First-principles data

| compound | symmetry | system | theory | computed band gap [eV] | measured |
|---|---|---|---|---|---|
| Cu3Pt | P6_3/mmc | (0001) slab, 10.6 Å slab | TM | 0.00 | bulk Cu3Pt (disordered fcc (A1), Fm-3m): band gap = 0 eV (metallic, no gap) |
| Al6Zn2Fe | P-62m | - | MS2 | 0.00 | - |